LiCuHgSiS4 (I-4) / PET-MAD-S 1.6 (machine-learned potential) / second-order elastic constant C44: 32.33 GPa / Poisson's ratio (Voigt–Reuss–Hill average): 0.314 / longitudinal acoustic velocity (polycrystalline average): 4.481 km/s / speed of sound (shear waves, polycrystal): 2.336 km/s / Debye characteristic temperature from elastic data: 287.3 K